DFT results

## trigonal Al3AsGaSb3 (space group P3m1, no. 156), +1% biaxial strain in the (10-10) plane
PBEsol results
remark: doubtful: the k-mesh, or the interpolation on it, may be too coarse
density of states within about 0.2 eV of the Fermi level: 0.035 states/eV per atom

## trigonal Cd5S3Se3Zn (space group P3m1, no. 156), -1.5% biaxial strain in the (10-10) plane
MACE-MPA-0 (machine-learned potential) results
volume: 26.8 Å³/atom

## tetragonal Ba3Ge16Ni4 (space group I4/mmm, no. 139)
PBE results
calculated gap between filled and empty bands at the mesh's k-points, which can be wider than the band gap (0 if under 0.1 eV): 0.00 eV

## orthorhombic Bi2CoFeO8 (space group Cmmm, no. 65), at 1.5 GPa
HSE06 results
calculated band gap: 0.00 eV